Calculated properties

orthorhombic Sn₅Cu₆Dy₃ [Immm] | RPBE (remark: +1.11 eV and +1.37 eV on other faces) | ΔE_H* − ΔE_OH* from RPBE: 0.95 eV
tetragonal Al₂CuRh₃ [P4/mmm] | RPBE (remark: −0.43 eV and −0.39 eV on other faces) | ΔE_H* − ΔE_OH* from RPBE: -0.09 eV
monoclinic Sn₂CuSb₃ [Cc] | RPBE (remark: −0.21 eV on another face) | ΔE_H* − ΔE_OH* from RPBE: 0.09 eV
triclinic Pd₁₃B₂ [P1̄] | RPBE (remark: −0.22 eV on another face) | ΔE_H* − ΔE_OH* from RPBE: -0.01 eV